When the (10-10) surface of Ni2Sn (space group P63/mmc) (11.0 Å film) is calculated with HISS, the electron work function is 4.83 eV. When a (11-20) slab of IrRhZn4Si2 (t ≈ 8 Å, outermost Ir atoms replaced with Pt) is calculated with HISS, the electron work function is 4.80 eV. We ran HSEsol on the (110) facet of MgSc4Ag5 (space group P4/mmm) (9.4 Å slab) and found that its electron work function is 3.72 eV. When a (100) slab of La5Ir2Zn5 (thickness ≈ 12 Å, indices referred to the ordered cell) is calculated with HSE, the electron work function is 2.61 eV. We ran MS1 on a 2D sheet of Ge2Sb4STe7 (space group Pm) (2 monolayers) (remark: doubtful) and found that its electron work function is 5.53 eV. We ran GGA-PBEsol on a (001) slab of HfGe (t ≈ 10 Å, outermost Ge atoms replaced with Ni) and found that its electron work function is 4.06 eV. We ran r²SCAN on the (11-20) surface of PdAuBi6 (space group R-3) (10.5 Å film) and found that its electron work function is 4.09 eV. We ran HSE on the (110) facet of Ir2Co3 (space group I4/mmm) (3.7 Å slab) (remark: doubtful) and found that its electron work function is 4.75 eV.